DFT results

GGA-PBEsol predicts that GdRu2B2 in Fddd has an average DOS within approximately ±0.2 eV of the Fermi level of 0.387 states/eV per atom, a spin polarization near the Fermi level of 7.50 % and a maximum local spin moment of 6.946 μ_B.
GGA-PBEsol gives Rh5In6(001) in Immm (d_slab = 13.6 Å) an average DOS within approximately ±0.2 eV of the Fermi level of 0.444 states/eV per atom.
GGA-PBEsol predicts that the (010) surface of Hf5Zn in Cmmm (12.9 Å film) has an average DOS within approximately ±0.2 eV of the Fermi level of 1.421 states/eV per atom.
mBEEF gives the (10-10) surface of Hf6PdGa2 in P-62m (20.2 Å film) an average DOS within approximately ±0.2 eV of the Fermi level of 1.007 states/eV per atom.
GGA-PBEsol gives Ti2GaN MAX phase(10-10) (d_slab = 12.9 Å) an average DOS within approximately ±0.2 eV of the Fermi level of 0.690 states/eV per atom.
HSE gives a (101)-oriented film of Rh5Al (thickness ≈ 11 Å, indexed as {331} in the underlying cubic cell, Cu substituted for the outermost Rh) an average DOS within approximately ±0.2 eV of the Fermi level of 0.653 states/eV per atom.
LDA gives Rh3GeBi2(100) in Cmc21 (d_slab = 11.6 Å) an average DOS within approximately ±0.2 eV of the Fermi level of 0.701 states/eV per atom.
r2SCAN+SOC gives IrRh3 in Pm-3m an average DOS within approximately ±0.2 eV of the Fermi level of 1.206 states/eV per atom and an average Fermi velocity of 4.989 10⁵ m/s.